Simulation summary

Task: estimate the r²SCAN+SOC result for OsHBr6 (C2/m).
Answer: magnetic moment 0.00 μB/atom

Task: estimate the PET-OMAD-S (machine-learned potential) result for CaIn2Se4 (I422) (remark: without LO-TO splitting).
Answer: maximum zone-center phonon frequency (no LO-TO splitting) 245 1/cm

Q: What does PET-OMat-S (machine-learned potential) give for Cu3Au-type MnPd3 (remark: without LO-TO splitting)?
A: The maximum zone-center phonon frequency (no LO-TO splitting) is 209 1/cm.

Q: What does HSE give for Zr2WRh (P4/mmm)?
A: The Debye temperature (elastic) is 287.7 K.